Simulation summary

Formula & Symmetry & Theory & Electron effective mass along [10−1] [m0] & Electron effective mass along [101] [m0] & Electron mass parallel to the b-axis [m0] \\
\hline
Hg4SiS6 & Cc & DFT (r2SCAN) & 0.13 & 0.16 & 0.16 \\